At the r2SCAN level, the Pt-Cu-Zn compound Pt2CuZn (Fm-3m) shows a net magnetic moment of 0.0 μB per atom.

According to r2SCAN+rVV10, the Cs-Na-Au-Bi compound CsNa2Au3Bi2 (R-3m) has a net magnetic moment of 0.0 μB per atom.

At the r2SCAN+rVV10 level, Cs2TeSeS (Cc) shows a net magnetic moment of 0.0 μB per atom.

According to r2SCAN+U, CuNi2FeO4 (copper nickel iron oxide) (Cmmm) has a net magnetic moment of 0.1 μB per atom.